Compound & Space group & System & Method & Remark & Result \\
\hline
vitreous GeSe$_{2}$ & - & reaction Ge-Se + HBr → Ge-Br + H-Se of one molecule with one Ge-Se bond, at one 2.39 Å bond picked for a low transition state, with the attacked Ge bonded to 4 Se, and the leaving Se to 2 Ge at an angle of 103° to the bond & transition-state theory on r2SCAN+rVV10 & not checked against measurements; a learned potential made the glass; may be several orders of magnitude too high; the highest of 3 saddles; a higher saddle may lie on the way; counted from a lower form of the glass; no tunnelling or back reaction & log10 of the rate per bond in s⁻¹ (in equilibrium with the gas at 1 bar, 25 °C) 2.1 \\
bare β-Si$_{3}$N$_{4}$ (0001) surface & - & surface Si atom (bonded to H and 3 N; 0.2 Å below the adsorbate-free surface's top heavy atom; Si-N 1.74 to 1.77 Å; one of 2 alike) beside reacted trisilylamine (split into H6NSi3 (on N and Si) and 3 × H (on Si)), coverage 0.67 per nm² & HSE06 ΔSCF on r2SCAN+rVV10 geometries & its lab check passed, but had no case like this; the surface is metastable, as it has a lower form; other products may be lower & core-level Si 2p3/2 binding energy (from the vacuum level of the adsorbate-free surface, calibrated to one measured line) 106.97 eV; core-level Si 2p3/2 binding-energy shift (relative to the substrate's own line) 0.16 eV \\
Al(CH3)2 adsorbed on Al-terminated Al3Ti(110) precovered with 17.1 Al per nm² & - & 1.4 nm² cell & RPBE//rev-vdW-DF2 & the same calculation in rev-vdW-DF2 missed its lab check on clean surfaces; an adsorbed state may be short-lived & change in adsorption energy from the clean surface (positive if weaker) 0.25 eV \\
Ir 3-mer on clean Si(100) reconstructed p(2×2) with buckled dimers & - & lowest form found, including any reaction with the surface & GGA-PBEsol & the same calculation in r2SCAN+rVV10 missed its lab check; an atom lies within the surface; the lowest form lies wholly beneath the top layer; another search's cluster is lower in this method; it reacts with the surface, and a lower structure may well be missing & binding energy per atom against isolated adatoms (positive if bound) 0.70 eV; energy per atom relative to the bulk metal -0.37 eV \\
amorphous In-Ga-Zn oxide (In:Ga:Zn = 2:1:3) & - & Zn atom (bonded to 4 O; 3.92 Å from the defect) at interstitial H (charge -1; as H on metal; nearest metals In at 1.9 Å, In at 2.0 Å, In at 3.0 Å, Zn at 3.5 Å and Zn at 3.6 Å) & LAK on r2SCAN geometries & such values missed their lab check; a learned potential made the glass; usually not the lowest form at this charge; includes a lasting rearrangement of the glass & quadrupole coupling C_Q of ⁶⁷Zn 20.7 MHz \\
bare Au(111) & - & ordered monolayer of the thiol C11H22S (R-SH → RS* + ½ H2, R = undec-10-enyl), 5.49 molecules per nm², 2 per cell & r2SCAN+rVV10 on rev-vdW-DF2 geometries & this kind of calculation missed its lab check; without the metal adatoms that real thiolates bind; such changes were mostly too negative; without the herringbone reconstruction & change in work function on coating -1.02 eV \\
monoclinic hafnium(IV) oxide & P2$_{1}$/c, No. 14 & V$_\text{O}$–In$_\text{Hf}$ center, in its lowest form at each charge & HSE & the supercell may bias an open shell's anisotropy; not checked against measurements & transition level above the valence band top at a hydrostatic volume change of -1.5% (+2/+1) 0.229 eV; transition level above the valence band top at a hydrostatic volume change of +1.5% (+2/+1) 0.268 eV; transition level above the valence band top at -2% biaxial strain in the (001) plane (+2/+1) 0.246 eV; transition level above the valence band top at +2% biaxial strain in the (001) plane (+2/+1) 0.310 eV; transition level above the valence band top at -1% strain under uniaxial stress along [100] (+2/+1) 0.239 eV; transition level above the valence band top at +1% strain under uniaxial stress along [100] (+2/+1) 0.254 eV \\
gas-phase protolytic ligand exchange between MoF5 and (CH3)2NNH2 forming Mo(CH3N(CH3)NH)F4 and HF & - & - & transition-state theory with Eckart tunneling on r2SCAN-D4//ωB97X-D3(BJ) & the same calculation in ωB97M-V missed its lab check on rates; overstated, as the saddle lies below the reactants & log10 of the rate constant in cm³ molecule⁻¹ s⁻¹ (100 °C, high-pressure limit) -9.5; log10 of the rate constant in cm³ molecule⁻¹ s⁻¹ (200 °C, high-pressure limit) -9.4; log10 of the rate constant in cm³ molecule⁻¹ s⁻¹ (300 °C, high-pressure limit) -9.7; log10 of the rate constant in cm³ molecule⁻¹ s⁻¹ (400 °C, high-pressure limit) -10.3 \\
regular Si-N bond near the interface of Si$_{3}$N$_{4}$ on the polar faces of Al$_{0.25}$Ga$_{0.75}$N & - & 1.1 Å into the amorphous Si3N4 from interface 2, the N face, (000-1), of Al0.25Ga0.75N against Si3N4, total charge 0, reaction: Si-N + HF → Si-F + H-N & r2SCAN + transition-state theory with a kT/h prefactor & one path at one site in one model; the bonds that change differ from those named; may include a change elsewhere in the stack; not checked against measurements & log10 of the zero-point-corrected forward rate per second (at 125 °C) -26.4; log10 of the zero-point-corrected forward rate per second (at 400 °C) -10.1; log10 of the zero-point-corrected reverse rate per second (at 125 °C) -30.3; log10 of the zero-point-corrected reverse rate per second (at 400 °C) -12.4 \\
O interstitial near the amorphous Al$_{2}$O$_{3}$/amorphous InGaZnO$_{4}$ interface & - & 3.0 Å into the amorphous InGaZnO4 from interface 2, bonded to 1 In + 1 O + 1 Zn at charge 0, bonded to 1 Al + 2 In + 1 Zn at charge -2 & HSE & one site in one model; a metastable level; the glass itself may hold the carrier; not converged with the cell's size; its depth differs with its charge; this method missed its lab check & transition level above valence band of amorphous InGaZnO4 (0/-1) 1.83 eV; transition level below conduction band of amorphous InGaZnO4 (0/-1) 0.80 eV; transition level above valence band of amorphous Al2O3 (0/-1) 1.73 eV; transition level below conduction band of amorphous Al2O3 (0/-1) 3.71 eV \\
adsorbed SiH$_{3}$N(CH$_{3}$)$_{2}$ on NiSi(111) (mixed Ni/Si termination, Ni precoverage 7.8 nm⁻²) & - & 1.16 nm² cell & rev-vdW-DF2 & an adsorbed state may be short-lived; it may split as it lands & shortest bond from adsorbate N to surface Ni 2.12 Å; shortest bond from adsorbate Si to surface Ni 2.19 Å; shortest bond from adsorbate H to surface Ni 1.57 Å; C-N bond length within the adsorbate 1.48 Å; N-Si bond length within the adsorbate 1.83 Å; longest Si-H bond length within the adsorbate 1.72 Å \\
SiClI$_{3}$ + HI → SiI$_{4}$ + HCl (gas-phase protonolysis) & - & - & transition-state theory with Eckart tunneling on PBE0-D3(BJ)//ωB97X-D3(BJ) & the same calculation in ωB97M-V missed its lab check on rates & log10 of the rate constant in cm³ molecule⁻¹ s⁻¹ (100 °C, high-pressure limit) -35.4; log10 of the rate constant in cm³ molecule⁻¹ s⁻¹ (200 °C, high-pressure limit) -30.8; log10 of the rate constant in cm³ molecule⁻¹ s⁻¹ (300 °C, high-pressure limit) -27.7; log10 of the rate constant in cm³ molecule⁻¹ s⁻¹ (400 °C, high-pressure limit) -25.6 \\